Computed values

With PBEsol, we obtain for trigonal BaSi2 (-2.25% biaxial strain in the (11-20) plane) a density of states within about 0.2 eV of the Fermi level of 0.405 states/eV per atom, a mean Fermi velocity of 5.700 10⁵ m/s, a Drude plasma energy (mean over directions) of 4.275 eV, an energy relative to the unstrained cell of 8.946 meV/atom and a mean in-plane stress, positive in tension of -2.587 GPa.